[hybrid DFT (HSE06)] rhombohedral Zn₁₅Hf₁₆SnO₄₈ in #146: ρ_calc = 8.35 g/cm3
[DFT (r2SCAN)] rhombohedral HfTi₂TaC₃N in #160: ρ_calc = 9.70 g/cm3, energy above the convex hull of competing phases = 33 meV per atom, cohesive energy per atom = 7.61 eV atom⁻¹, D(E_F) = 0.26 per eV per atom
[DFT (r2SCAN)] CaAl2O4 in P21/c, no spin: ρ_calc = 3.00 g/cm3, cohesive energy per atom = 6.26 eV atom⁻¹ [observed: CaAl2O4 (monoclinic, P21/c): density = 2.98 g/cm³ (298 K)]
[DFT (r2SCAN)] tetragonal SmTiGe in #129: ρ_calc = 6.82 g/cm3, energy above the convex hull of competing phases = 9 meV per atom, D(E_F) = 0.41 per eV per atom
[DFT (r2SCAN)] rhombohedral Co₄AlGe₃ in #146: ρ_calc = 8.22 g/cm3, energy above the convex hull of competing phases = 54 meV per atom, cohesive energy per atom = 4.43 eV atom⁻¹, D(E_F) = 0.20 per eV per atom
[DFT (r2SCAN)] triclinic Ba₈Sr₈Y₈Al₅Si₃O₃₇N₃ in #1: ρ_calc = 5.49 g/cm3, energy above the convex hull of competing phases = 56 meV per atom, cohesive energy per atom = 6.17 eV atom⁻¹
[r²SCAN+rVV10] monoclinic PbLa₃Sb₄Se₄S₈ in #6: ρ_calc = 5.62 g/cm3, energy above the convex hull of competing phases = 73 meV per atom, cohesive energy per atom = 4.23 eV atom⁻¹, D(E_F) = 0.17 per eV per atom
[DFT (r2SCAN)] rhombohedral Sc₂Hf₃Co₃Cu₂Sn₂Sb₃ in #160: ρ_calc = 9.02 g/cm3, energy above the convex hull of competing phases = 21 meV per atom, cohesive energy per atom = 4.86 eV atom⁻¹
[r²SCAN+rVV10] sphalerite (zinc(II) sulfide): ρ_calc = 4.18 g/cm3, energy above the convex hull of competing phases = -571 meV per atom, cohesive energy per atom = 3.35 eV atom⁻¹ [observed: density = 4.09 g/cm³ (α, cubic, 293 K), cohesive energy = 3.16 eV per atom (zinc blende)]
[r²SCAN+rVV10] monoclinic AcTe₂ in #14: ρ_calc = 7.69 g/cm3, energy above the convex hull of competing phases = -47 meV per atom, cohesive energy per atom = 4.63 eV atom⁻¹
[DFT (r2SCAN)] cubic K₃LuF₆ in #206: ρ_calc = 3.45 g/cm3, energy above the convex hull of competing phases = 37 meV per atom, cohesive energy per atom = 4.75 eV atom⁻¹
[DFT (r2SCAN)] rhombohedral Ca₂BiNbO₆ in #146: ρ_calc = 5.67 g/cm3, energy above the convex hull of competing phases = 42 meV per atom, cohesive energy per atom = 5.70 eV atom⁻¹
[DFT (r2SCAN)] rhombohedral FeCo₃Si₄ in #146: ρ_calc = 6.70 g/cm3, energy above the convex hull of competing phases = 10 meV per atom, cohesive energy per atom = 5.12 eV atom⁻¹, D(E_F) = 0.23 per eV per atom
[r²SCAN+rVV10] triclinic Sr₆As₇N in #1: ρ_calc = 4.57 g/cm3, energy above the convex hull of competing phases = 86 meV per atom, cohesive energy per atom = 3.76 eV atom⁻¹
[r²SCAN+rVV10] cubic PtTcP₈F₂₄ in #215: ρ_calc = 3.18 g/cm3, energy above the convex hull of competing phases = 100 meV per atom, cohesive energy per atom = 4.22 eV atom⁻¹
[DFT (r2SCAN)] rhombohedral GaNb₄Se₈ in #160: ρ_calc = 6.15 g/cm3, energy above the convex hull of competing phases = 0 meV per atom, cohesive energy per atom = 4.72 eV atom⁻¹